DFT results

DFT-PBE run on Ta2O5, (010)-oriented slab, ~13 Å thick finished: E_vac − E_VBM = 5.37 eV
DFT-PBE run on Y2Sc3N5 [Immm], (010) surface, 7.0 Å film finished: average distance from each atom to its closest neighbor = 2.271 Å, vertical distance between the film's topmost and bottommost nuclei = 4.642 Å, closest atom–atom distance = 2.228 Å
RPBE run on β-Sn3N4 [P63/m] (remark: doubtful: it includes the strain energy of another functional's geometry) finished: formation energy = 0.48 eV/atom
DFT-PBE run on CuZnAl4 [I422, #97], Li on the Cu site, 1 of 4 replaced finished: mean density of states in a window of roughly ±0.4 eV centred on EF = 0.278 states/eV per atom
r²SCAN+rVV10 run on (10-10)-oriented wurtzite AlP surface, 13.4-Å-thick slab finished: E_vac − E_VBM = 5.92 eV
DFT (LDA) run on (11-20)-oriented SrLi4CTe surface [R3m, #160], 6.4-Å-thick slab (remark: doubtful: the cells may differ in a second way, such as a distortion that only some of them made, so their differences needn't come from the stated change) finished: E_vac − E_VBM = 2.66 eV
vdW-DF-C09 run on Janus PtSSe [P3m1], sheet, 3 layers (remark: doubtful) finished: E_vac − E_CBM = 4.46 eV
MS2 run on Si2GeN4 [P21/m, #11] finished: calculated largest spacing between adjacent energy levels near the Fermi level = 4.089 eV, calculated E_LUMO − E_HOMO = 4.089 eV
DFT-PBEsol run on BN, C substituting for N in a sheet, 1 in 16 finished: E_vac − E_VBM = 5.56 eV
TPSS run on Ti2GeSi3 [P2/c, #13] finished: mean density of states in a window of roughly ±0.4 eV centred on EF = 0.365 states/eV per atom
DFT-PBEsol run on (010)-oriented CoFe surface [Cmmm, #65], 8.0-Å-thick slab finished: average distance from each atom to its closest neighbor = 2.379 Å, vertical distance between the film's topmost and bottommost nuclei = 6.092 Å, closest atom–atom distance = 2.342 Å
DFT-PBEsol run on In2GaAs3 [Imm2], (100) surface, 6.3 Å film finished: E_vac − E_CBM = 4.62 eV